DFT results

When the first transition state in the aqueous cleavage of the Si-O bond of SiH3-OSiH3 (a cluster model of hydrogen silsesquioxane) by HF with H3O⁺ (3 further explicit waters, etchant at 1 mol/L, its parts already together, associative path; at this point: Si-F forms and 2 H transfers) is calculated with B3LYP-D4/C-PCM, the distance between the central Si and the leaving O is 1.770 Å, the absolute value of the imaginary frequency is 177 cm⁻¹, the d(Si–F) of the forming bond is 2.081 Å and the bond angle between the attacking and departing groups is 180 °. We ran LAK on r²SCAN geometries on Nb-doped In<sub>2</sub>O<sub>3</sub> (Ia-3, 9.5×10²⁰ cm⁻³, 3.12% of In sites substituted) (neutral dopant in a periodic supercell, site coordinated by 6 O, undoped r2SCAN lattice parameters, site symmetry 2, without SOC) (remark: not checked against measurements; another form is close in energy, and other methods may prefer it) and found that its root-mean-square matrix element for electron scattering by dopants, multiplied by the cell volume, at wavevector transfer 0.62 Å⁻¹ and 1.21 eV from the band edge is 36 eV Å³. When an unsupported 8-cation-layer ZrO<sub>2</sub> (010) slab cleaved from the monoclinic P21/c phase (pristine surface) is calculated with one-shot HSE06 on r²SCAN+rVV10 orbitals and geometries (remark: not checked against measurements; the k-mesh can miss a band edge), the bulk-referenced electron affinity (average of the two surfaces) is 3.50 eV. When a single Mo adatom on Ru(0001) with Zr in a quarter of its top layer is calculated with DFT-PBEsol (remark: not checked against measurements; the added element's arrangement is assumed), the lowest-barrier direction's hop activation energy is 2.109 eV. We ran harmonic transition-state theory on rev-vdW-DF2 on the surface reaction CH<sub>3</sub>CH<sub>2</sub>CHC_ads → CH<sub>3</sub>CHCHC_ads + H_ads on single-crystal Ir(211) (remark: this method missed its lab check on barriers) and found that its log10(k<sub>1</sub>/s⁻¹), forward step, T = 200 °C is 7.9, its log10(k<sub>1</sub>/s⁻¹), forward step, T = 300 °C is 8.8, its log10(k<sub>1</sub>/s⁻¹), forward step, T = 400 °C is 9.4 and its log10 of the reverse rate constant in s⁻¹ at 300 °C, per site at unit coverages is 2.8. We ran B3LYP-D4/C-PCM on the first intermediate for Si-Sn bond breaking with aqueous OH⁻ as the etching species (SiGeSn represented by the Si(OH)<sub>3</sub>-SnH<sub>3</sub> cluster) (3 further explicit waters, etchant at 1 mol/L, associative path; at this point: adduct) and found that its distance between the central Si and the leaving Sn is 2.624 Å. When CaZn<sub>5</sub> (space group P6/mmm) is calculated with RPBE + Boltzmann transport (remark: the same calculation in r2SCAN missed its lab check), the phonon-limited electrical resistivity along a at 295 K is 18.2 micro-ohm cm, the ρ<sub>ph</sub> along the c axis at 295 K is 11.7 micro-ohm cm and the orientationally averaged phonon-limited resistivity at 295 K is 15.4 micro-ohm cm. When iPrOH adsorbed on amorphous HfO2 with 6.7 OH per nm² (coverage 0.84 per nm², intact) is calculated with r²SCAN+rVV10 (remark: one small patch, and a learned potential made the glass), the shortest O(adsorbate)-Hf(surface) bond length is 2.39 Å, the largest C-O bond length change upon adsorption is 0.022 Å and the largest O-H bond length change upon adsorption is 0.012 Å. We ran DFT-PBEsol on the S<sub>Si</sub> defect in NiSi (space group Pnma) (remark: not checked against measurements) and found that its E<sub>f</sub> − E<sub>f</sub>,min for S sites, Ni-rich limit bounded by zero native defect formation energy is 0.00 eV, its E<sub>f</sub> − E<sub>f</sub>,min for S sites, Si-rich limit bounded by zero native defect formation energy is 0.50 eV and its ΔE<sub>f</sub> relative to the most stable S site (midpoint chemical potentials) is 0.00 eV. When an isolated neutral He–Ta atom pair (lowest-energy state found, with respect to the isolated atoms) is calculated with scalar-relativistic ωB97M-V (remark: not checked against measurements), the V(r = 0.1 Å) is 9053.6 eV, the V(r = 0.125 Å) is 6197.1 eV, the V(r = 0.15 Å) is 4438.5 eV, the V(r = 0.2 Å) is 2465.0 eV, the V(r = 0.25 Å) is 1491.6 eV and the V(r = 0.3 Å) is 970.5 eV. We ran ωB97M-V//r²SCAN+rVV10 on the reaction Ca(CH3)* + F* → Ca vacancy + CaF(CH3)(g) at a top Ca atom (originally bonded to 7 F) on CaF<sub>2</sub> (111) surface (1.52 nm² supercell) (remark: not checked against measurements) and found that its E<sub>des</sub>(etch product) is 6.18 eV. We ran optB88-vdW//rev-vdW-DF2 on the reaction AlH(CH3)* → AlH* + CH3* on Al-terminated γ-TiAl(110) (remark: this method puts whole depositions too far uphill) and found that its energy change of the surface reaction, each species adsorbed on its own is 0.38 eV.